DFT results

Compound	Space group	Functional	Remark	Result
K3NbTe2S2	Fmm2	r2SCAN+rVV10	-	mean electron effective mass 1.20 m_e
LaCr4Al8	I4/mmm	r²SCAN	-	nearest neighbours (Cr–Cr) 2.62 Å; nearest neighbours (Cr–Al) 2.64 Å; nearest neighbours (Al–Al) 2.71 Å; nearest neighbours (La–Al) 3.22 Å
CuCs5O2Se	P4/mmm, #123	r2SCAN+rVV10 shifted to the HSE06 gap	-	refractive index at 589 nm (across c) 1.91; refractive index at 589 nm (along c) 1.95
GaMg2As	R-3m, #166	r²SCAN	-	reflectance (450 nm) 43 %; reflectance (550 nm) 36 %; reflectance (633 nm) 34 %; reflectance (650 nm) 34 %
CsK2Bi	Fm-3m	r2SCAN+rVV10	-	mean Bader charge (Cs) 0.60 e; mean Bader charge (K) 0.70 e; mean Bader charge (Bi) -2.01 e
Co2TaSc2	Immm, #71	r²SCAN	metallic, and in good metals electrons carry most of the heat	bulk over shear modulus 2.80; longitudinal sound speed 4.77 km/s; transverse sound speed 2.35 km/s; mean sound speed 2.63 km/s; Debye temperature 306 K; minimum lattice thermal conductivity 0.80 W/(m K)
Pd2La2GeSb	P-6m2, #187	r²SCAN	-	formation energy -1.12 eV/atom
Au5Sn2Sb2	C2/m	r2SCAN+rVV10	-	permittivity at 633 nm (ε1) -7.9; permittivity at 633 nm (ε2) 26
Pd4YSr2Ge3	P-4m2, #115	r²SCAN	-	mean Bader basin volume (Sr) 18.7 Å³; mean Bader basin volume (Y) 16.3 Å³; mean Bader basin volume (Pd) 23.5 Å³; mean Bader basin volume (Ge) 21.3 Å³
Zn3Ni2Ca4	C2/m, #12	r²SCAN	-	unscreened plasma energy of free electrons 3.43 eV; least unscreened plasma energy over polarisations 2.85 eV; lowest plasmon 10.62 eV; plasmonic quality −ε1/ε2 at 633 nm 0.65; sunlight absorbed by an opaque piece 36 %; daylight through a 10 nm film 39 %
BiHgSb	I4mm, #107	r2SCAN+rVV10	-	width of hyperbolic range 0.26 eV; mean interband ε2 from 800 to 2500 nm 20
CuTeSe	P213, #198	r²SCAN	-	states at Fermi level with spin-orbit coupling 0.67 per eV per atom
SnPd2S3	P-3m1, #164	r²SCAN	-	magnetisation 0.059 T; spin polarisation at Fermi level -13 %
Cr3RbO8	C2/m, #12	r2SCAN+U	-	distance to the next valence band of its spin 0.06 eV
Rb3Pm2HoSe6	C2/m	r2SCAN+rVV10	-	volume 31.1 Å³/atom
RhRuZrSc	P4mm, #99	r²SCAN	-	elastic constant (C11) 280 GPa; elastic constant (C12) 122 GPa; elastic constant (C13) 101 GPa; elastic constant (C33) 288 GPa; elastic constant (C44) 60.0 GPa; elastic constant (C66) 64.3 GPa